First-principles data

| Compound | Symmetry | System | Method | Remark | Defect formation energy [eV] |
|---|---|---|---|---|---|
| Ge5Si9C2 | Pm, monoclinic | neutral vacant Si site (site 8 of 9), 32-atom cell, μi = μi(pure element) | rev-vdW-DF2 | doubtful: it includes the strain energy of another functional's geometry | 1.14 |